Computed values

According to r2SCAN+rVV10, the Ti3Se4(10-10)/YZn(110) interface has an interfacial work of separation of 1.97 J/m², a shortest interatomic distance across the interface of 2.83 Å and a work function of Ti3Se4 minus that of YZn of 0.950 eV.